Simulation summary

(21-30) 180° domain wall in wurtzite AlN, an IDB* with a kink every 2½ cells, whose step moves those kinks, at +4% biaxial strain across the polar axis / DFT (r2SCAN) (remark: not checked against measurements) / σ_DW: 226.4 mJ/m² / activation energy per unit area for moving the entire domain wall one step: 130.8 mJ/m² / change in polarization across the domain wall: 232.7 μC/cm2
(010) 180° domain wall in orthorhombic Pca21 HfO₂, with the tetragonal pattern reversed and the polar layers in register, which is locally Pbca, strained across the polar axis by 0% along a and +1.5% along b / HSE06 on r2SCAN+rVV10 geometries (remark: not checked against measurements) / σ_DW: -4.8 mJ/m² / barrier per unit wall area for the whole wall to advance one step, oxygen through the cation plane: 283.4 mJ/m²
(010) 180° domain wall in orthorhombic Pca21 ZrO₂, with the tetragonal pattern reversed and the polar layers in register, which is locally Pbca, at -3% biaxial strain across the polar axis / LDA on r2SCAN+rVV10 geometries (remark: not checked against measurements) / σ_DW: -75 mJ/m² / barrier per unit wall area for the whole wall to advance one step, oxygen through the cation plane: 162.3 mJ/m²
(10-10) 180° domain wall in wurtzite ZnO, the zigzag inversion boundary IDB* / LDA on r2SCAN+rVV10 geometries (remark: not checked against measurements) / σ_DW: 189.1 mJ/m² / activation energy per unit area for moving the entire domain wall one step: 257.8 mJ/m²